Computed values

At the CHGNet 0.3.0 (machine-learned potential) level, VNbSe4 in Cmmm (biaxial ε∥ = +2%, (001) plane) shows an energy relative to the unstrained cell of 6.940 meV/atom and a mean in-plane stress, positive in tension of 2.191 GPa.

At the PET-OMat-S (machine-learned potential) level, CdInGaSe4 in I-4 (biaxial ε∥ = -1.5%, (110) plane) shows an energy relative to the unstrained cell of 2.644 meV/atom and a mean in-plane stress, positive in tension of -1.011 GPa.

According to SevenNet-l3i5 (machine-learned potential), CdInAlO4 in R3m (+1.5% biaxial strain in the (0001) plane) has an energy relative to the unstrained cell of 3.661 meV/atom and a mean in-plane stress, positive in tension of 2.997 GPa.

According to PET-OMat-S (machine-learned potential), ordered TiSi0.5Ge0.5 in P2/m (uniaxial [100] strain of -3.6%) has an energy relative to the unstrained cell of 8.736 meV/atom and a uniaxial stress, positive in tension of -5.400 GPa.

According to LDA, gallium(III) arsenide (biaxial ε∥ = +0.75%, (110) plane) has an energy relative to the unstrained cell of 1.219 meV/atom and a mean in-plane stress, positive in tension of 1.169 GPa.

According to bond-order (force field), ordered CdSe0.2Te0.8 in I-4 (uniaxial [110] strain of +4.5%) has an energy relative to the unstrained cell of 8.508 meV/atom and a uniaxial stress, positive in tension of 1.873 GPa.

At the MEAM (force field) level, MnFe2Co in Cmmm (biaxial ε∥ = +3%, (100) plane) shows an energy relative to the unstrained cell of 10.49 meV/atom and a mean in-plane stress, positive in tension of 4.867 GPa.

At the LDA level, ZrSnS2Se2 in Cm (+2.4% biaxial strain parallel to (100), zero out-of-plane strain) shows an energy relative to the unstrained cell of 11.07 meV/atom and a mean in-plane stress, positive in tension of 2.992 GPa.

According to MACE-MPA-0 (machine-learned potential), Ga4Al3As7 in Cm (biaxial ε∥ = +2.4%, (100) plane) has an energy relative to the unstrained cell of 11.73 meV/atom and a mean in-plane stress, positive in tension of 3.191 GPa.

At the GGA-PBEsol level, GeSi2N4 in P21/m (+3% biaxial strain parallel to (001), zero out-of-plane strain) (remark: doubtful) shows an energy relative to the unstrained cell of 30.36 meV/atom.

According to Vashishta (force field), low cristobalite (silicon dioxide) (uniaxial [110] strain of -1%) has an energy relative to the unstrained cell of 0.228 meV/atom and a uniaxial stress, positive in tension of -0.533 GPa.

According to rigid-ion Morse (force field), nickel(II) oxide in R-3m (uniaxial strain ∥ [11-20]: +3%, transverse dimensions constant) has an energy relative to the unstrained cell of 8.317 meV/atom and a uniaxial stress, positive in tension of 9.327 GPa.